Calculations on a vacancy of Si in 4H-SiC (space group P63mc) (4H polytype, charge -1, spin 3/2, on the hexagonal site of Si, about C3v symmetry, nucleus: C with 3 Si at 1.83 Å, with the most spin, mean of 4 alike) with PBEsol on HSE06 geometries yield an isotropic ¹³C hyperfine coupling a of 36.4 MHz, an axial ¹³C hyperfine coupling b (A∥ = a + 2b) of 15.5 MHz and a net spin on the atom (in its Voronoi cell) of 0.550 electrons.